Computed values

DyRu3B2 (P6/mmm) by r²SCAN → occupation n_5d per Dy atom 2.0, DOS-weighted average of E − EF over occupied Dy 5d states -2.40 eV, occupation n_4d per Ru atom 7.2, DOS-weighted average of E − EF over occupied Ru 4d states -2.64 eV, occupation n_2p per B atom 2.4, DOS-weighted average of E − EF over occupied B 2p states -3.88 eV
Na₂CuNbS₄ (P4̄2m) by HSE06 → calculated lowest direct bandgap 3.18 eV, calculated Eg^SOC 3.00 eV
LaAg₂Al₄Si (P4/nmm) by r²SCAN → real part of the relative permittivity at 633 nm 3.6, ε2 at 633 nm 21
Sr₃Co₂RuO₉ (P1) by r2SCAN+U → compression modulus 150 GPa
Mg30NiAlO32 (P4/mmm) by r2SCAN+U → electron effective mass in the ab plane 0.38 mₑ, electron effective mass along the c axis 0.39 mₑ
C₁₀H₁₄N₄O₄S (Fdd2) by r2SCAN + spin-orbit coupling → valence-band spin-splitting energy 0.00 meV, conduction band spin-splitting energy 0.00 meV
Zr₃Tc₂Al (P4/mmm) by r²SCAN → ρ × λ (worst axis) 27.2 ×10⁻¹⁶ Ω m²
Tl2HgNpBr8 (P2/m) by r2SCAN+rVV10 → net magnetic moment μ 0.25 μ_B/atom
K2FeO4 (Pnma) by HSE06 → maximum absolute site-projected moment within Fe spheres 1.46 μB
SrPdPtGa₅ (Imm2) by r²SCAN → Sr 4d projected DOS at the Fermi level (states/eV per Sr atom) 0.20, Pd 4d projected DOS at the Fermi level (states/eV per Pd atom) 0.15, Pt 5d projected DOS at the Fermi level (states/eV per Pt atom) 0.19, Ga 4s projected DOS at the Fermi level (states/eV per Ga atom) 0.042, Ga 4p projected DOS at the Fermi level (states/eV per Ga atom) 0.23
GeTeSe (Immm) by r2SCAN+rVV10 → mean atoms-in-molecules (AIM) charge on Ge 0.69 e, mean atoms-in-molecules (AIM) charge on Te -0.13 e, mean atoms-in-molecules (AIM) charge on Se -0.56 e
magnesium hydrogen sulfate (P2₁/c) by r²SCAN → volume 11.3 A^3/atom
K3LaF7 (Cm) by r²SCAN → calculated electronic band gap 0.00 eV
Nb₅Al₃B (P6₃/mcm) by r²SCAN → g(EF) 0.40 per eV per atom
Tl₃Br₇F (Cm) by r2SCAN+rVV10 → total spin magnetic moment with spin-orbit coupling 0.90 μB per formula unit
Ti₄C₂ON (R3̄m) by r²SCAN → hyperbolic spectral bandwidth Δ(ħω) 0.00 eV, mean imaginary part of the interband dielectric function from 800 to 2500 nm 13
BaNi3Au2 (P6/mmm) by r²SCAN → elastic tensor component C11 148 GPa, elastic tensor component C12 71.8 GPa, elastic tensor component C13 71.7 GPa, elastic tensor component C33 187 GPa, elastic tensor component C44 49.5 GPa
BiNiPuO₆ (P3̄1c) by r2SCAN+U → net magnetic moment μ 0.00 μ_B/atom
RuS₃O₉ (Cc) by r²SCAN → rigidity modulus 20.0 GPa, E-modulus 49.0 GPa, Poisson's ratio (μ) 0.23, ρ_calc 3.20 g/cm³, bulk modulus of elasticity 29.4 GPa, AU 0.71
GaAl₂CrS₆ (C2/c) by r²SCAN → B/G 1.93, longitudinal acoustic velocity 6.65 km/s, transverse sound velocity 3.68 km/s, mean sound speed 4.10 km/s, Debye temperature TD 457 K, minimum phonon thermal conductivity 1.1 W/m-K
AgCuF₃ (C2/c) by r²SCAN → closest Cu–F contact distance 1.89 Å, closest Ag–F contact distance 2.38 Å
CuMgScSe₃ (Cmcm) by r²SCAN → electron effective mass m* 0.95 mₑ
RbCrI₃ (C2/c) by r2SCAN+U+rVV10 → Rb-site Vzz -1.82 ×10²¹ V/m², Rb-site field-gradient asymmetry parameter 0.88, Rb quadrupolar coupling constant CQ (absolute value) 5.88 MHz, maximum rubidium nuclear quadrupole resonance (NQR) frequency 3.30 MHz
Li₃CuH₄ (Pmn2₁) by r²SCAN → closest Cu–H contact distance 1.62 Å, closest Li–H contact distance 1.80 Å